Calculated properties

| compound | symmetry | method | remark | energy of mixing from AgHg2InSe4 and AgHg2GaSe4 in the Ama2 structure [meV/atom] |
|---|---|---|---|---|
| GaInHg4Ag2Se8 | Pm, monoclinic | HSE | doubtful: it includes the strain energy of another functional's geometry | 2.451 |